Computed values

Within r2SCAN disordered spins, cubic CoIr<sub>3</sub>Be<sub>4</sub> (Im-3m) (transition: Néel) is found to have a MFA antiferromagnetic ordering temperature T_N from disordered magnetic moments of 61 K.